Computed values

formula	symmetry	system	method	remark	result
WCo2Ni	-	(100) film, about 9 Å thick ({110} on the underlying tetragonal axes), with Pt for the outermost Co	DFT-r2SCAN	-	density of states within about 0.2 eV of the Fermi level 1.050 states/eV per atom
LiTlSSe	C2	P substituting for S, 1 in 10	DFT-r2SCAN	-	lattice constant a 8.351 Å; lattice constant b 11.75 Å; lattice constant c 5.810 Å; mean distance from the doped site to its 4 nearest neighbours 2.605 Å; change in volume per atom 0.503 %
monoclinic Sr₂SnI₆	C2/m	-	DFT (LDA)	-	hole mass (harmonic mean over directions) 1.213 m_e
orthorhombic Sr₃SeTe₂	Immm	(001)-oriented surface, film thickness 20.6 Å	optB88-vdW	doubtful: it includes the strain energy of another functional's geometry	surface energy 0.8 J/m²